Simulation summary

Formula	Symmetry	System	Functional	S (n-type, 10²¹ cm⁻³, 600 K, 1/τ ∝ DOS) [uV/K]	Seebeck coefficient at 600 K and a hole concentration of 10²¹ cm⁻³ with a scattering rate proportional to the density of states [uV/K]
TiLi$_2$Cs$_2$O$_4$	#2	-	Boltzmann transport with scattering in proportion to the density of states (r²SCAN's bands fitted to HSE06's, with spin-orbit coupling)	33	155
TiZnCsOF$_5$	#74	temperature: 600, doping: 21	scattering in proportion to the density of states in r²SCAN with spin-orbit coupling	-199	137
CsCu3TiSe4	P21/m	-	Boltzmann transport with scattering in proportion to the density of states (r²SCAN's bands fitted to HSE06's, with spin-orbit coupling)	-18	24